Within r2SCAN+rVV10, S-covered Si(100) at 1.7 S atoms/nm², starting from the clean p(2×2) buckled-dimer surface (1.18 nm² supercell) (remark: this method missed its lab check on level shifts) is found to have a valence-band maximum (VBM) of the upper half-slab on the absolute vacuum scale of -5.45 eV and a lowest unoccupied eigenvalue of the upper half of the slab, aligned to the vacuum level of -4.85 eV.
Within r2SCAN+rVV10, bare m-ZrO2(001) + 2.8 HF(ads)/nm² in a rearranged geometry (1.07 nm² supercell) (remark: a rebuilt layer, which a real surface needn't reach) is found to have a valence-band maximum (VBM) of the upper half-slab on the absolute vacuum scale of -7.65 eV and a lowest unoccupied eigenvalue of the upper half of the slab, aligned to the vacuum level of -3.07 eV.
Within HSE06//r2SCAN+rVV10, diamond(111), with one H on each top C atom, after replacing 18.3 H per nm² by F (0.88 nm² cell) (remark: r2SCAN+rVV10 missed its lab check on level shifts) is found to have a valence-band maximum (VBM) of the upper half-slab on the absolute vacuum scale of -8.87 eV.
Within HSE06//r2SCAN+rVV10, β-Si3N4(10-10) with 4.5 NH2 per nm² and 4.5 NH per nm², after exchanging 0.8 NH2 per nm² for Cl (1.32 nm² supercell) is found to have a valence-band maximum (VBM) of the upper half-slab on the absolute vacuum scale of -5.72 eV and a lowest unoccupied eigenvalue of the upper half of the slab, aligned to the vacuum level of -0.84 eV.
initially bare tetragonal SrTiO3(001), SrO-ended, after adsorbing 9.9 HBr per nm² (1.21 nm² cell) was studied in HSE06//r2SCAN+rVV10 (remark: a lower structure may exist; a rebuilt layer, which a real surface needn't reach), where its valence-band maximum (VBM) of the upper half-slab on the absolute vacuum scale equals -8.14 eV and its lowest unoccupied eigenvalue of the upper half of the slab, aligned to the vacuum level equals -5.02 eV.
fluorinated anatase TiO2(101), with 5.2 terminal F and 5.2 bridging F per nm², after adsorbing 1.7 HF per nm² (1.16 nm² cell) was studied in r2SCAN+rVV10 (remark: a rebuilt layer, which a real surface needn't reach), where its valence-band maximum (VBM) of the upper half-slab on the absolute vacuum scale equals -8.74 eV and its lowest unoccupied eigenvalue of the upper half of the slab, aligned to the vacuum level equals -5.95 eV.